- Te impurity at the Σ9 (221)[1-10] symmetric tilt grain boundary in face-centered cubic Cu, solute coverage of one atom per 0.77 nm²: r2SCAN meta-GGA (remark: this method missed its lab check) segregation energy from a substitutional site in bulk Cu (negative if bound) (most stable site) -0.57 eV